1. a free-standing (101) film of 6 cation layers cut from anatase (I41/amd) TiO2, 2×1 cell, bare, doped with 1 Ce for Ti per 39 Å² cell, dopants in the outermost cation layer: LDA on r²SCAN+rVV10 geometries (remark: not checked against measurements) solution energy (taking up fluorite CeO2 and giving off rutile TiO2) 1.017 eV per Ce, dopant-induced shift in the vacuum-level step ΔE_vac (dopant side minus far side) -1.40 eV